compound & symmetry & theory & remark & magnetic moment [μB/atom] \\
\hline
Ta$_{4}$Fe$_{2}$N & Fd$\bar{3}$m, #227 & DFT (r2SCAN) & - & 0.65 \\
WC-type molybdenum phosphide & - & DFT (r2SCAN) & - & 0.00 \\
MnTi$_{3}$Se$_{6}$ & R$\bar{3}$, #148 & DFT (r2SCAN) & - & 0.30 \\
Co$_{2}$(AsO$_{4}$)Cl & P2$_{1}$/m, #11 & DFT (PBEsol) & - & 0.00 \\
Ti$_{7}$W$_{6}$O$_{30}$ & P3, #143 & DFT (r2SCAN) & the magnetic order is undecided & 0.04 \\
Sc2Ni3Si4 & Cmce & DFT (r2SCAN) & - & 0.00 \\
TaRhGe & Pnma, #62 & DFT (r2SCAN) & - & 0.00 \\
CaBeO$_{2}$ & I$\bar{4}$2d, #122 & DFT (r2SCAN) & - & 0.00 \\
Ru2O5 & C2/c & DFT (r2SCAN) & - & 0.00 \\
bis(pentafluorophenyl) telluride & P2$_{1}$, #4 & r2SCAN+rVV10 & - & 0.00 \\
Sr$_{4}$Zn & I4/mmm, #139 & DFT (r2SCAN) & - & 0.00 \\
double perovskite LiLa$_{2}$OsO$_{6}$ & - & DFT (r2SCAN) & - & 0.00 \\
ZrTiN & Pmmn & DFT (r2SCAN) & - & 0.00 \\
Ti$_{2}$PSe$_{2}$ & R$\bar{3}$m, #166 & r2SCAN+rVV10 & - & 0.00 \\
Mg2GeSiN4 & Pc & DFT (r2SCAN) & - & 0.00 \\
Sc$_{2}$ZrN$_{3}$ & Immm, #71 & DFT (r2SCAN) & - & 0.00 \\
Mn5O8 & C2/m & hybrid DFT (HSE06) & - & 0.00 \\
P$_{2}$TeS$_{2}$ & C2/m, #12 & r2SCAN+rVV10 & - & 0.00 \\
Na$_{2}$Pb$_{2}$Ge$_{2}$O$_{7}$ & P$\bar{3}$, #147 & DFT (r2SCAN) & - & 0.00 \\
Ti$_{5}$Mn$_{7}$ & P$\bar{3}$m1, #164 & DFT (r2SCAN) & - & 0.63 \\
Li$_{2}$InAlSe$_{4}$ & I$\bar{4}$, #82 & DFT (r2SCAN) & - & 0.00 \\
AgCdGaTe3 & I-42d & r2SCAN+rVV10 & - & 0.00 \\
MnCoCuGe$_{2}$ & Pmma, #51 & DFT (PBEsol) & - & 0.00 \\
AgVTeO$_{6}$ & P$\bar{3}$1c, #163 & r2SCAN+U & - & 0.00 \\